HSE06 ΔSCF on r²SCAN+rVV10 geometries predicts that a C atom (in C5H14NOSn; bonded to 3 H and C; one of 2 alike) of the adsorbed product of the step O-Sn(iPr)(NMe2)2* + H2O → O-Sn(iPr)(NMe2)(OH)* + HNMe2 (earlier: Sn(iPr)(NMe2)3 binds at O-H and loses NMe2 as HNMe2) on amorphous InGaZnO₄ with a surface OH density of 6.9 nm⁻² (0.86 nm⁻² coverage) (remark: its lab check passed, but had no case like this; one small patch, and a learned potential made the glass; the surface is metastable, as it has a lower form; the product may have lower forms) has a C 1s binding energy (referenced to the vacuum level of the adsorbate-free surface, calibrated to one measured line) of 290.00 eV.
DFT (r2SCAN) predicts that N grain-boundary diffusion in fcc Au along the Σ5 (210)[001] symmetric tilt boundary (remark: this method missed its lab check; may depend on the cell's width) has an interstitial N E_m ∥ [12̄0] of 0.52 eV.
r²SCAN+rVV10 gives vacancy-compensated Tb-doped Pca2₁ Hf₀.₅Zr₀.₅O₂, Tb on 12.5% of cation sites and vacancies on 3.12% of O sites (σ = 0, single SQS configuration, Hf₁₄Zr₁₄Tb₄O₆₂) an average bond length l_av of O of 2.146 Å.
DFT (r2SCAN) predicts that an arsenic-on-gallium antisite neighboring boron on the gallium site in As1 Ga1 (defect charge of 0) has a Q_Ga (Bader, single atom at r = 6.3 Å from the defect centre) of 0.66 e.
harmonic transition-state theory on RPBE//rev-vdW-DF2 predicts that the reaction Rh(CH₂CHCH₂)(CO)₂* → Rh(CH₂CHCH)(CO)₂* + H* on Si-terminated MnP-type RhSi(011) (axes b < a < c) precovered with 20.2 Rh per nm² (lateral cell area: 1.58 nm²) (remark: the barrier may be too high, as the path starts above the reactants' lowest state; may be too fast, as any rise to the separated fragments isn't counted) has a log10 of the reaction probability per incident gas molecule at 300 °C of 0.0.
HSE06 ΔSCF gives a Si atom (bonded to 3 Si at 2.34 to 2.37 Å; 2.2 Å from the defect's centre; 3.3 Å into the Si from the interface) at a Si vacancy (charge 0; 2.1 Å into the Si from the interface) in a stack of SiO₂/Si(001) under 1.5% biaxial compressive strain (remark: atoms' shifts narrowly missed their lab check; one small model of the interface; the frozen core made Si's shifts 12% too large in test molecules) a Si 2p binding energy shift with respect to the same atom without the defect of -1.04 eV.
optB88-vdW//rev-vdW-DF2 predicts that the fragmentation of adsorbed WF₆ into adsorbed WF₅ and one fluorine adatom on the Si-terminated (112) face of tetragonal WSi₂ with silicon predeposited at an areal density of 14.5 atoms/nm² (lateral cell area: 1.24 nm²) (remark: the same calculation in rev-vdW-DF2 missed its lab check on clean surfaces' barriers; the search may have missed a lower arrangement of the layer; the saddle is mainly another motion than the bond's breaking) has a transition-state energy referenced to the vapor-phase reactant of -0.49 eV.
RPBE//rev-vdW-DF2 gives the reaction CH3N(CH3)CH2CH2* → CH3N(CH3)CHCH2* + H* on Al-terminated Ni2Al3(10-11) (remark: the barrier may be too low, as DFT didn't follow the whole path) an activation energy from the adsorbed reactant of 1.08 eV.
hybrid DFT (HSE06) gives vanadium on the aluminum site in Al1 Sb1 (remark: this method missed its lab check on levels) a 300 K emission peak width (FWHM) for capture of a VBM hole by the -1 charge state of 0.22 eV.
hybrid DFT (HSE06) gives N on O's site next to a vacancy of In in bixbyite In2O3 (Ia-3) (on the In site with 6 O neighbours at a mean 2.19 Å, net spin 1 μB at charge +3 and 0 μB at charge +2) (remark: it has rearranged away from the named sites; one charge is never the lowest (negative U); the same atoms are lower as another defect) a configuration-coordinate difference ΔQ between the q = +3 and q = +2 equilibrium geometries of 2.95 amu^½ Å and a largest atomic displacement between the +3 and +2 charge states of 0.17 Å.
optB88-vdW//rev-vdW-DF2 predicts that the reaction Ru(dmpd)2* → Ru(dmpd)* + dmpd* on Ru(0001) precovered with 7.5 NH per nm² (1.59 nm² cell, dmpd: 2,4-dimethylpentadienyl) (remark: the same calculation in rev-vdW-DF2 missed its lab check on clean surfaces' barriers; the layer has a lower arrangement that the search missed; the saddle has no imaginary mode on a rigid slab; the saddle is mainly another motion than the bond's breaking) has an activation energy from the adsorbed reactant of 1.84 eV and a transition-state energy referenced to the vapor-phase reactant of 1.38 eV.
optB86b-vdW gives a 6-layer MoS₂ film with stacking AbA BcB CaC BcB CaC BcB, lettered from the bottom (site letters run upward through the stack, cations lowercase and anions uppercase) (remark: not checked against measurements) an in-plane lattice constant held at the single-layer value of 3.161 Å, an electrostatic potential step Δφ across the slab (vacuum above minus below) of -59.5 mV and an out-of-plane polarization P_2D (positive upward) of -0.527 pC/m.
r²SCAN+rVV10 gives the reaction Si-OH + CH3OH → Si-OCH3 + H2O of one molecule with one Si-OH bond in amorphous SiO₂ (OH/Si = 1/6, modeled as Si₃₆O₇₅H₆) (one typical bond, r(Si–O) = 1.61 Å, CN(attacked Si) = 4 O, CN(leaving O) = 1 H + 1 Si, θ at O = 123° relative to the bond) (remark: the glass is a bond-switching model) a transition-state ΔZPE with respect to the free molecule and the bare glass of 0.01 eV and a zero-point energy correction to the energy of reaction (from the gas-phase molecule and the empty glass, with the by-product released as free gas) of -0.04 eV.
r²SCAN+rVV10 predicts that La-substituted m-phase Hf₀.₅Zr₀.₅O₂ (P21/c) with a La cation fraction of 12.5% and a compensating O-vacancy fraction of 3.12% (ε_xx = ε_yy = 0% referred to the polar phase's (001) plane, this phase's own lowest-energy orientation, one SQS realization, Hf₁₄Zr₁₄La₄O₆₂) (remark: not checked against measurements) has an energy difference from the polar Pca2_1 film, E − E_film(Pca2_1) of 7.2 meV per formula unit.
r²SCAN on HSE06 geometries gives Cd on Si's site in 4H-SiC (P63mc) (4H polytype, charge 0, spin 1, on the hexagonal site of Si, about Cs symmetry, nucleus: C with 3 Si at 1.84 to 1.86 Å and 1 Cd at 2.20 Å, with the most spin, mean of 3 alike) (remark: in a test radical the isotropic part was over 25% off the all-electron value) an A_iso(¹³C) of 29.1 MHz and an anisotropic ¹³C HFC A_aniso (A∥ = A_iso + 2A_aniso) of 18.6 MHz.
transition-state theory on RPBE with r²SCAN+rVV10's prefactor predicts that a Sn monomer on Nb(110) (remark: the same calculation in r2SCAN+rVV10 missed its lab check on barriers) has an adatom hop rate per path along the easy diffusion direction at 25 °C of 1.8e+08 s⁻¹, an adatom hop rate per path along the easy diffusion direction at 100 °C of 1.1e+09 s⁻¹, an adatom hop rate per path along the easy diffusion direction at 250 °C of 8.7e+09 s⁻¹ and an adatom hop rate per path along the easy diffusion direction at 400 °C of 2.7e+10 s⁻¹.